## InRhTe2 (space group R-3m)
r2SCAN results
density of states within about 0.2 eV of the Fermi energy: 0.550 states/eV per atom
mean carrier speed at the Fermi energy: 4.772 10⁵ m/s
isotropic shear modulus μ (Hill approximation): 6.35 GPa
Hill Young's modulus EH: 17.98 GPa
elastic stiffness constant C11: 48.94 GPa
elastic stiffness constant C12: 26.33 GPa

## NbGeP (space group P4/nmm, tetragonal)
HSE06 results
density of states within about 0.2 eV of the Fermi energy: 0.213 states/eV per atom
isotropic shear modulus μ (Hill approximation): 111.6 GPa
Hill Young's modulus EH: 275.4 GPa
elastic stiffness constant C11: 322.8 GPa
elastic stiffness constant C12: 95.69 GPa
elastic stiffness constant C13: 75.77 GPa

## ScZnGaAl (space group Pmmm, orthorhombic)
r2SCAN+SOC results
density of states within about 0.2 eV of the Fermi energy: 0.280 states/eV per atom
mean carrier speed at the Fermi energy: 8.134 10⁵ m/s

## Hf3TaC2N2 (space group Cmmm, orthorhombic), at the lattice parameters of Hf3ZrC2N2
LAK results
density of states within about 0.2 eV of the Fermi energy: 0.273 states/eV per atom

## TaCoCu4 (space group F-43m, cubic)
r2SCAN+rVV10 results
remark: doubtful: a missing or small moment may come from starting with too little spin, or none
density of states within about 0.2 eV of the Fermi energy: 0.360 states/eV per atom

## Ga2Al3N3As2 (space group Imm2, orthorhombic)
PBEsol results
density of states within about 0.2 eV of the Fermi energy: 0.102 states/eV per atom
isotropic shear modulus μ (Hill approximation): 60.65 GPa
Hill Young's modulus EH: 155.9 GPa
ν_VRH: 0.285
hardness (Vickers, empirical estimate): 9.158 GPa
polycrystalline P-wave velocity: 6.592 km s⁻¹

## Ti2Cd (space group I4/mmm, tetragonal), at the lattice parameters of Ti2Ir
r2SCAN+rVV10 results
density of states within about 0.2 eV of the Fermi energy: 0.726 states/eV per atom
mean carrier speed at the Fermi energy: 3.370 10⁵ m/s

## BaPtZn2Si (space group I4mm, tetragonal), at the lattice parameters of BaPtZn2Ge
HSE06 results
density of states within about 0.2 eV of the Fermi energy: 0.329 states/eV per atom

## CuNiSn4 (space group R-3m, rhombohedral)
LDA results
density of states within about 0.2 eV of the Fermi energy: 0.344 states/eV per atom

## TiZr2Ru (space group I4/mmm, tetragonal)
r2SCAN+SOC results
density of states within about 0.2 eV of the Fermi energy: 0.964 states/eV per atom

## CuSiSO2 (space group Pmc21), at 4 GPa
LDA results
density of states within about 0.2 eV of the Fermi energy: 0.437 states/eV per atom
maximum site-projected spin moment: 0.000 Bohr magnetons

## LiMoOsGa (space group F-43m, cubic), at the lattice parameters of LiMoOsAl
mBEEF results
density of states within about 0.2 eV of the Fermi energy: 0.100 states/eV per atom

## Cu3In (space group I4/mmm, tetragonal), at the lattice parameters of Cu3Al
LDA results
density of states within about 0.2 eV of the Fermi energy: 0.275 states/eV per atom
mean carrier speed at the Fermi energy: 11.77 10⁵ m/s

## Pt2CuAl (space group P4/mmm, tetragonal)
PBEsol results
density of states within about 0.2 eV of the Fermi energy: 0.186 states/eV per atom
mean carrier speed at the Fermi energy: 5.740 10⁵ m/s
free-carrier plasma energy averaged over all directions: 4.097 eV
bare in-plane plasma frequency ωp,ab: 3.647 eV
c-axis Drude plasma frequency: 4.873 eV
mean ρ0 × λ over crystal directions: 21.10 10⁻¹⁶ Ω m²

## Hf2PdSi2 (space group Immm, orthorhombic), at 1.5 GPa
r2SCAN results
density of states within about 0.2 eV of the Fermi energy: 0.487 states/eV per atom

## Mo2IrSi3 (space group P4/mmm, tetragonal), (110) plane strained biaxially by +3%
BEEF-vdW results
density of states within about 0.2 eV of the Fermi energy: 0.692 states/eV per atom
E_strain: 20.28 meV per atom
average in-plane normal stress (+ tensile, − compressive): 7.353 GPa

## DyIrSi3 (space group I4mm, tetragonal), -1% uniaxial strain parallel to [100]
PBEsol+U results
remark: doubtful: the run may have ended in a false, metastable or unconverged electronic or spin state
density of states within about 0.2 eV of the Fermi energy: 0.992 states/eV per atom
near-EF spin polarization: -75.10 %
maximum site-projected spin moment: 4.447 Bohr magnetons
experiment: unstrained DyIrSi3 (I4mm): ordered moment 8.7 μB (for Dy, average moment, incommensurate modulated structure, 161Dy Mossbauer)

## Ba4MgSn (space group P4/mmm, tetragonal)
LAK results
density of states within about 0.2 eV of the Fermi energy: 0.707 states/eV per atom

## TaN (space group Pm-3m, cubic)
SCAN results
density of states within about 0.2 eV of the Fermi energy: 0.688 states/eV per atom

## Ti2CuAl5 (space group P4/mmm, tetragonal)
LDA results
density of states within about 0.2 eV of the Fermi energy: 0.951 states/eV per atom

## Ba3PdAs4 (space group Immm, orthorhombic)
LDA results
density of states within about 0.2 eV of the Fermi energy: 0.348 states/eV per atom

## YCo2P2 (space group I4/mmm, tetragonal), (100) plane strained biaxially by -2.4%
r2SCAN results
density of states within about 0.2 eV of the Fermi energy: 0.311 states/eV per atom
near-EF spin polarization: 3.72 %
maximum site-projected spin moment: 0.832 Bohr magnetons
E_strain: 17.71 meV per atom
average in-plane normal stress (+ tensile, − compressive): -9.039 GPa

## Ta2SiB (space group P63/mmc, hexagonal)
LDA results
density of states within about 0.2 eV of the Fermi energy: 0.438 states/eV per atom

## MnCo2Ge (space group Fm-3m), +1.6% uniaxial strain along [111]
OFR2 results
density of states within about 0.2 eV of the Fermi energy: 0.320 states/eV per atom
mean carrier speed at the Fermi energy: 5.094 10⁵ m/s
near-EF spin polarization: 96.63 %
maximum site-projected spin moment: 3.087 Bohr magnetons
E_strain: 2.812 meV per atom
uniaxial stress (+ tensile, − compressive): 5.385 GPa
experiment: unstrained MnCo2Ge (Fm-3m): ordered moment 3.61 μB (for Mn, spin moment, neutron scattering)